Cl substituting for Ir at the Σ3 (112)[1-10] symmetric tilt grain boundary in IrAl with the CsCl structure, one solute atom per 0.88 nm² by DFT-PBEsol (remark: not checked against measurements) -> lowest segregation energy, referenced to a substitutional site in bulk IrAl (negative values favour segregation) -1.09 eV
Ir-site Si at the commensurate IrAl(110)/TaN(0001) heterointerface, with TaN in the WC structure type and Ta-terminated, one solute atom per 1.14 nm², matched at 9:16 surface cells, rotated by 5.9°, TaN strained by -0.4% and -4.2% by RPBE (remark: not checked against measurements; an idealized interface, with no sites tried inside the TaN) -> lowest segregation energy, referenced to a substitutional site in bulk IrAl (negative values favour segregation) -1.31 eV